Crystal & Symmetry & Functional & Enthalpy of formation [eV per atom] \\
\hline
Sc2HfSnC & P4/mmm & DFT (PBEsol) & -0.76 \\
LiK2Rb2F5 & C2/m & r2SCAN meta-GGA & -2.84 \\